At the r2SCAN level, Ba2Ir4Sn3Sb in P-4m2 shows an interband imaginary permittivity ε″ at 0.5 eV of 46, an interband imaginary permittivity ε″ at 0.75 eV of 45, an interband imaginary permittivity ε″ at 1 eV of 44, an interband imaginary permittivity ε″ at 1.25 eV of 36, an interband imaginary permittivity ε″ at 1.5 eV of 22 and an interband imaginary permittivity ε″ at 2 eV of 14.

According to r2SCAN+rVV10, C$_5$H$_9$Br$_4$FeN$_2$ in P2$_1$ has a ⟨q$_{Bader}$⟩(N) of -1.34 e, a ⟨q$_{Bader}$⟩(H) of 0.11 e, a ⟨q$_{Bader}$⟩(Fe) of 1.34 e, a ⟨q$_{Bader}$⟩(C) of 0.51 e and a ⟨q$_{Bader}$⟩(Br) of -0.54 e.

According to r2SCAN, TiVFe$_2$ in Fm$\bar{3}$m has a ⟨q$_{Bader}$⟩(Ti) of 1.23 e, a ⟨q$_{Bader}$⟩(V) of 0.75 e and a ⟨q$_{Bader}$⟩(Fe) of -0.99 e.

According to r2SCAN, TiIrAl in P-62m has a reflectivity (450 nm) of 54 %, a reflectivity (550 nm) of 56 %, a reflectivity (633 nm) of 55 % and a reflectivity (650 nm) of 57 %.